Simulation summary

Y3PtAuAgIn3 (P3) | r²SCAN | a-axis lattice constant: 7.851 angstrom | c-axis lattice parameter: 3.776 angstrom
Nb5Pt4Cu (P4/mmm), neutral Pt monovacancy (site 1 of 2), 40-atom simulation cell, with respect to the elemental phases | r²SCAN+SOC (remark: doubtful: it includes the strain energy of another functional's geometry) | defect formation enthalpy ΔHf: 3.50 eV
RhZn2Ga(0001) surface (P6_3/mmc), 15.8-Å-thick slab | LDA (remark: doubtful: it includes the strain energy of another functional's geometry) | surface energy σ: 1.26 J m-2
La3Au2Si4 (C2/m) | GGA-PBEsol | formation enthalpy: -0.89 eV per atom
ScCuSnS3(110) surface (Cmc2_1), 10.8-Å-thick slab | WC (remark: doubtful: it includes the strain energy of another functional's geometry) | surface energy σ: 0.49 J m-2
Al2TeSe (P3m1), substitutional Zn impurity at the Al site (site 2 of 4), on 1 of 16 sublattice sites | r²SCAN+D3(BJ) | a-axis lattice constant: 3.934 angstrom | c-axis lattice parameter: 16.40 angstrom | mean dopant–neighbour distance over the 4 closest atoms: 2.507 angstrom | lattice volume change on a per-atom basis: -1.654 %
Hf5ZrN4O6 (Cm), neutral N vacancy (site 1 of 4), 32-atom cell, from the pure elements | AM05 (remark: doubtful: it includes the strain energy of another functional's geometry) | defect formation enthalpy ΔHf: 4.99 eV
ScPd7As2(100) surface (I4/mmm), 8.0-Å-thick slab | r²SCAN | surface energy σ: 1.31 J m-2
La6RuPt2Pd (R3), neutral Pt monovacancy (next to 6 La and 1 Ru), 30-atom simulation cell, with respect to the elemental phases | r²SCAN | defect formation enthalpy ΔHf: 2.53 eV
4Hb-tantalum disulfide (P6_3/mmc), substitutional As impurity at the S site (site 1 of 2), on 1 of 24 sublattice sites | r²SCAN | average DOS within approximately ±0.4 eV of the Fermi level: 0.491 states/eV per atom
FeZn2(110) surface (I4/mmm), 9.1-Å-thick slab | LDA | average DOS within approximately ±0.2 eV of the Fermi level: 0.587 states/eV per atom | highest spin magnetic moment among all atomic sites: 2.628 μ_B
SbBrCl3 (P1), neutral Br monovacancy (site 1 of 2), 30-atom simulation cell, with respect to the elemental phases | rVV10 | defect formation enthalpy ΔHf: 0.90 eV